formula; space group; case; functional; remark; result
OSG network (SiCOH) of composition Si22C22O33H66 with as many CH3 groups as silicon atoms; -; reaction Si-CH3 + HBr → Si-Br + CH4 of one molecule with one Si-CH3 bond, representative Si–C bond (1.84 Å), attacked Si bonded to O at 1.62, 1.63 and 1.63 Å and to C at 1.84 Å, leaving C with 3 H and 1 Si at 111°, 111° and 111° to the bond; r2SCAN+rVV10; "barely checked against measurements; the glass is a bond-switching model; probably about 0.2 eV too low, to judge by coupled cluster on molecules"; "transition-state energy (relative to the free gas and the empty glass) 1.52 eV; activation barrier (from the molecule's lowest state beside the bond) 1.64 eV"
Mo3Al; Pm-3n, no. 223; suspended (100)-oriented film, 1.42 nm in thickness,, 11 atomic planes ending in Al/Mo at each surface, along whichever <100> direction in the film plane conducts better, 300 K; PBEsol + non-self-consistent spin-orbit coupling on rescaled r2SCAN geometries; not checked against measurements; "ballistic conductance per width (Fermi level shifted by -0.2 eV) 9.30 G₀/nm; ballistic conductance per width (Fermi level shifted by -0.1 eV) 9.98 G₀/nm; ballistic conductance per width (Fermi level shifted by +0.1 eV) 10.2 G₀/nm; ballistic conductance per width (Fermi level shifted by +0.2 eV) 11.3 G₀/nm"
solid Gd(C10H10F7O2)3(bipy) (C10H10F7O2 has SMILES CC(C)(C)C(=O)C=C([O-])C(F)(F)C(F)(F)C(F)(F)F); -; hypothetical molecular crystal isostructural with its dysprosium counterpart, space group P21/c, 4 formula units per primitive cell; r2SCAN+rVV10//rev-vdW-DF2; the same calculation in rev-vdW-DF2 missed its lab check on differences between like compounds; "static sublimation energy (no vibrations) 219.4 kJ/mol; sublimation enthalpy at 298 K (estimated as the static energy minus 2RT) 214.4 kJ/mol"
ZB GaAs; -; As-on-Ga antisite adjacent to Mg substituting for Ga, in the q = -1 charge state; r2SCAN meta-GGA; -; "Bader charge of As (one atom 4.4 Å from the defect's centre, the higher in value of 2 sorts there) -0.57 e; Bader charge of Ga (mean over 2 atoms 5.2 Å from the defect's centre) 0.66 e; Bader charge of Ga (mean over 2 atoms 5.4 Å from the defect's centre) 0.67 e; Bader charge of Ga (one atom 5.9 Å from the defect's centre) 0.66 e"
interstitial O near SiO2 on Si-strained Si0.5Ge0.5(001); -; 3.7 Å into the amorphous SiO2 from interface 2, bonded to 1 O + 1 Si at charge 0, bonded to 2 Si at charge -2, Fermi level at the VBM of Si0.5Ge0.5, against O2 molecules; HSE06 hybrid DFT; "one site in one model; its depth differs with its charge; not checked against measurements"; formation energy (charge -1) 1.11 eV
H-modified TiN(100) (5.6 H nm⁻² added to the bare surface); -; recoil ejection of TiH from the surface, outward normal recoil of the entire TiH group, E = 8.847 eV (4 Ti-N + 1 Ti-H bonds to the substrate, Ti depth 2.19 Å from the topmost atom), 0.71 nm² lateral cell, 0 K, 1 trajectory; r2SCAN molecular dynamics; -; "force pulling the TiH back (at 8.8 fs) 2.73 eV/Å; force pulling the TiH back (at 18.97 fs) 3.48 eV/Å; force pulling the TiH back (at 29.24 fs) 3.51 eV/Å; force pulling the TiH back (at 42.74 fs) 2.88 eV/Å; force pulling the TiH back (at 59.24 fs) 1.45 eV/Å; force pulling the TiH back (at 78.74 fs) 0.89 eV/Å"
the gas-phase ligand exchange TaH(CH3)2Cl2 + AlH3 → TaH2(CH3)Cl2 + AlH2(CH3); -; -; transition-state theory with Eckart tunneling on PW6B95-D3(BJ)//ωB97X-D3(BJ); "not checked against measurements; overstated, as the saddle lies below the reactants"; "log10 of the rate constant in cm³ molecule⁻¹ s⁻¹ (100 °C, high-pressure limit) -9.6; log10 of the rate constant in cm³ molecule⁻¹ s⁻¹ (200 °C, high-pressure limit) -10.1; log10 of the rate constant in cm³ molecule⁻¹ s⁻¹ (300 °C, high-pressure limit) -10.7; log10 of the rate constant in cm³ molecule⁻¹ s⁻¹ (400 °C, high-pressure limit) -11.1"
amorphous In-Ga oxide (In:Ga = 1:5); -; "In atom (neighbours O at 2.10, 2.15, 2.18, 2.18, 2.21 and 2.42 Å; nearest metal Ga at 2.98 Å; 3.75 Å from the defect) at an O vacancy holding one H (charge 0; as H on metal; the missing O was bonded to 3 Ga; nearest metals Ga at 2.1 Å, Ga at 2.3 Å, Ga at 2.5 Å, Ga at 3.2 Å and In at 3.4 Å)"; r2SCAN meta-GGA; "not checked against measurements; a learned potential made the glass; this method's Ga and In couplings were 30 to 70% too small in two measured radicals; the isotropic part lacks core polarization; this form is never the stable one in HSE06"; "isotropic ¹¹⁵In hyperfine coupling 75.1 MHz; principal ¹¹⁵In hyperfine value (smallest in size) 74.2 MHz; principal ¹¹⁵In hyperfine value (middle in size) 74.7 MHz; principal ¹¹⁵In hyperfine value (largest in size) 76.4 MHz"
SiH2Cl2 adsorbate on a tetragonal WSi2(112) slab with Si termination and a pre-existing Cl adlayer of 8.0 atoms nm⁻²; -; periodic surface cell of 1.24 square nanometres; rev-vdW-DF2; "the surface itself rearranges; the layer rearranges into a lower form than its reference; the layer has a lower arrangement that the search missed; may include a further rebuilding of the surface"; "Cl-Si bond length within the adsorbate 2.06 Å; Si-H bond length within the adsorbate 1.48 Å"
elementary step cyclo[C(O)CHCH2CHCHCHCHCH]* → cyclo[C(O)CCH2CHCHCHCHCH]* + H* on the Rh(100) surface; -; -; harmonic transition-state theory on r2SCAN+rVV10//rev-vdW-DF2; the same calculation in rev-vdW-DF2 missed its lab check on barriers; "log10 of the forward rate constant in s⁻¹ (200 °C) 4.1; log10 of the forward rate constant in s⁻¹ (300 °C) 5.7; log10 of the forward rate constant in s⁻¹ (400 °C) 6.8; log10 of the backward rate constant in s⁻¹ (300 °C, per site at unit coverages) 7.9"
ordered Ga0.25Al0.75P; P-43m, no. 215; Cr at an interstitial site, alloy with ordered site occupancies, growth conditions best suited to forming the defect, μ_Cr − μ_Cr(elemental) = -0.19 eV; r2SCAN with HSE06 band edges; "a lower state may be missing; not checked against measurements"; "formation energy with Fermi level at valence band top (charge +2) 0.29 eV; formation energy with Fermi level at valence band top (charge +1) 0.52 eV; formation energy with Fermi level at valence band top (charge 0) 2.76 eV; formation energy with Fermi level in mid gap 1.67 eV"
a-HfO2 with OH coverage of 6.7 nm⁻²; -; "surface O atom (bonded to H and Hf, and to Sn of the adsorbate; level with the adsorbate-free surface's top heavy atom; one of 2 alike) beside intact adsorbed SnCl4, adsorbed at an areal density of 0.84/nm²"; PBEsol ΔSCF on r2SCAN+rVV10 geometries; "its lab check passed, but had no case like this; one small patch, and a learned potential made the glass"; "core-level O 1s binding energy (from the vacuum level of the adsorbate-free surface, calibrated to one measured line) 536.54 eV; core-level O 1s binding-energy shift (relative to the substrate's own line) 2.03 eV"
reaction Ir(EtCp)(cod)* → Ir(cyclo[C(CHCH3)CHCHCHCH])(cod)* + H* on Ir(211) precovered with 5.5 H per nm²; -; 1.82 nm² cell, cod: 1,5-cyclooctadiene; r2SCAN+rVV10//rev-vdW-DF2; "the same calculation in rev-vdW-DF2 missed its lab check on clean surfaces' barriers; the clean surface was searched harder than the layer"; energy of the transition state less that on the clean surface, both relative to the gas 1.36 eV
reactant complex of the gas-phase reaction Hf(CH3)2Cp2 + Si(OH)3(Si(OH)3) → Hf(Si(OH)3)(CH3)2Cp + Si(OH)3(cyclo[CHCHCHCHCH]); -; "singlet; second reactant: a molecular model of an oxygen vacancy, which is an Si-Si bond; surface modeled: silica"; ωB97X-D3(BJ); -; "entropy at 298 K and 1 bar relative to the separated reactants -191.5 J/(mol K); total Hirshfeld charge on the first reactant's atoms 0.00 e"
amorphous multicomponent oxide with In, Ga and Zn cations in a mole ratio of 4:1:1; -; In atom (bonded to 5 O at 2.03 to 2.54 Å), undefected host, quenched structure no. 5; HSE06 on r2SCAN geometries; "such values missed their lab check, which had only other elements; a learned potential made the glass"; quadrupole coupling C_Q of ¹¹⁵In -333 MHz
non-crystalline SiOₓ of composition x = 1.5 (Si44O66 cell); -; one He atom, at one cell's bottleneck, in a ring of 7 Si and 7 O atoms, centred 2.3 Å from the nearest atom of the undisturbed glass, closest contact He to O 2.42 Å; r2SCAN+rVV10; the glass is a bond-switching model; "length of the hop over the barrier 4.9 Å; largest net move of an atom of the glass in the hop over the barrier 0.1 Å; barrier of that single hop from its shallower side (at coarser settings) 0.05 eV; barrier of that single hop from its deeper side (at coarser settings) 0.20 eV"
polar orthorhombic (Pca21) HfO2 with Sc on 6.25% of the cation sites and compensating vacancies on 1.56% of the O sites; -; (111) film at -2% biaxial strain, one quasi-random Hf30Sc2O63 cell, lowest unconstrained path found for polarization reversal in 32 formula units; r2SCAN meta-GGA; not checked against measurements; switching barrier 33.6 meV per formula unit
alpha-MoO3; -; Au substituting for Mo; r2SCAN+rVV10; -; "distance from the Au atom to its nearest neighbour, O (charge -3) 1.95 Å; displacement of the Au atom from the lattice site (charge -3) 0.19 Å; distance from the Au atom to its nearest neighbour, O (charge -4) 2.03 Å; displacement of the Au atom from the lattice site (charge -4) 0.08 Å; distance from the Au atom to its nearest neighbour, O (charge -5) 2.00 Å; displacement of the Au atom from the lattice site (charge -5) 1.00 Å"
2H-AlN; -; H at an interstitial site adjacent to a native N interstitial, defect charge +1, C1 point symmetry; PBEsol at r2SCAN's lattice; -; "bond length H-N (at the defect) 1.052 Å; distance H···N (to the nearest acceptor that the defect's H faces) 2.015 Å"
non-crystalline Ga2O3; -; "Ga atom (bonded to 5 O; 3.28 Å from the defect) at an O vacancy holding one H (charge -1; as H on metal; the missing O was bonded to 3 Ga; nearest metals Ga at 1.7 Å, Ga at 1.7 Å, Ga at 2.0 Å, Ga at 3.3 Å and Ga at 3.3 Å)"; HSE06 on r2SCAN geometries; "such values missed their lab check; a learned potential made the glass; metals trap two of the electrons"; quadrupole coupling C_Q of ⁷¹Ga -14.0 MHz
amorphous In-Ga-O with In:Ga = 1:2; -; "O atom (bonded to 1 In and 2 Ga; to 1 In and 3 Ga without the defect; 2.21 Å from the defect) at an O vacancy (charge +2; the missing O was bonded to 1 In and 2 Ga; nearest metals Ga at 2.1 Å, Ga at 2.2 Å, In at 2.9 Å, In at 3.3 Å and Ga at 3.4 Å)"; r2SCAN meta-GGA; "not checked against measurements; a learned potential made the glass; without the cell's charged background, about 0.2 eV higher per unit of positive charge; with the core hole its sign may differ"; "initial-state O 1s binding-energy shift (relative to its element's mean in the defect-free film) 0.73 eV; initial-state O 1s binding-energy shift (relative to the same atom without the defect) 0.81 eV"
TaC; Fm-3m, no. 225; K diffusion by exchange with a vacancy, substituting for Ta, as a complex with a vacant Ta site; r2SCAN meta-GGA; not checked against measurements; solute-vacancy binding energy (positive if they attract) -0.13 eV
NbBr5(ads) → NbBr4(ads) + Br(ads) on NbSi2(10-12) (Si termination, Si precoverage 13.7 nm⁻²); -; periodic surface cell of 1.53 square nanometres; optB88-vdW//rev-vdW-DF2; "the same calculation in rev-vdW-DF2 missed its lab check on clean surfaces' barriers; the surface itself rearranges; the layer has a lower arrangement that the search missed; the barrier may be too high, as the path starts above the reactants' lowest state"; activation barrier from the adsorbed reactant 0.45 eV
rearranged amorphous Si3N4 with F and NH; -; one impact of a neutral 50 eV Ar atom, incident at 55° from the normal, on a line that passes 0.90 Å from H 0.7 Å above the top and 0.89 Å from N at the top, slab at 0 K, depths below the host's highest atom, negative above it; r2SCAN molecular dynamics; "one trajectory, not a mean; a learned potential made the glass"; "gain in potential energy (at 22.6 fs) 14.90 eV; gain in potential energy (at 28.7 fs) 13.38 eV; gain in potential energy (at 63.4 fs) 25.44 eV; gain in potential energy (at 100.7 fs) 25.18 eV; gain in potential energy (at 131.2 fs) 24.27 eV; gain in potential energy (at 173.2 fs) 21.67 eV"
monolayer MoS2 + 1.4 H/nm² adsorbed; -; removal of one surface atom as H2S(g), in-plane supercell area: 1.40 nm2; r2SCAN+rVV10; "not checked against measurements; an upper bound"; removal energy (at the easiest site found, with any ligands taken from the surface) 0.28 eV
bare GaP (110) surface; -; "reaction Bi(CH3)3(g) → Bi(CH3)2* + CH3* (dissociative adsorption; Bi(CH3)2 goes to the P atom and CH3 to the Ga atom) at two bonded surface atoms (bare Ga and bare P), computational cell spanning 1.25 nm^2"; rev-vdW-DF2//r2SCAN+rVV10; not checked against measurements; "adsorption energy before reaction (negative if bound) -0.84 eV; reaction energy (from the separated reactants to the product) -1.48 eV"
Ni at the Σ5 (210)[001] symmetric tilt grain boundary in fcc Al; -; interstitial, 5.61 solute atoms per nm²; r2SCAN + Landauer transport; "this method missed its lab check on pure metals' clean boundaries; may not be converged"; "specific resistance added to the clean boundary's 0.109 fΩ m²; specific resistance 0.546 fΩ m²; mean electron reflection probability 43.5 %; Landauer conductance per area 0.7974 ×10¹⁵ S/m²"
AlSb; F-43m; Rh on Al's site; DD-RSH-CAM; -; "zero phonon line (hole capture at charge -2) 1.25 eV; relaxation energy (hole capture at charge -2) 0.27 eV; mean phonon energy (hole capture at charge -2) 20 meV; lower bound on the Huang Rhys factor (hole capture at charge -2) 13.9; classical barrier to nonradiative capture (hole capture at charge -2) 0.89 eV; emission peak if radiative (hole capture at charge -2) 0.98 eV"
WN; Pm-3m, no. 221; Be substituting for N; optB86b-vdW on r2SCAN geometries; not checked against measurements; solution energy (against bulk Be and N2) 2.02 eV
a-Al2O3 with OH coverage of 7.2 nm⁻²; -; "surface Al atom (bonded to 5 O, and to O of the adsorbate; 1.9 Å below the adsorbate-free surface's top heavy atom) beside intact adsorbed Hf(OEt)4, adsorbed at an areal density of 0.45/nm²"; r2SCAN ΔSCF on r2SCAN+rVV10 geometries; "its lab check passed, but had no case like this; one small patch, and a learned potential made the glass; the surface is metastable, as it has a lower form; a bond of the surface opens"; "core-level Al 2p3/2 binding-energy shift (relative to the substrate's own line) 0.18 eV; initial-state part of the Al 2p3/2 shift (relative to the substrate's own line) 0.16 eV; final-state (screening) part of the Al 2p3/2 shift (relative to the substrate's own line) 0.02 eV"
protolytic elimination of HCl from SnCl2 + HI to form SnClI in the gas phase; -; -; PW6B95-D3(BJ)//ωB97X-D3(BJ); -; reaction enthalpy at 298 K -15.7 kJ/mol
SiH3CH3(ads) → CH3(ads) + SiH3(ads) on Mo5Si3(110) with Si termination; -; -; rev-vdW-DF2; it probably has a faster way to split; "C-Si distance in the transition state (breaking bond) 2.32 Å; magnitude of the transition state's imaginary frequency (rigid slab) 255 cm-1; net Bader charge on the adsorbate in the transition state -0.64 e; zero-point correction to the forward barrier -0.06 eV"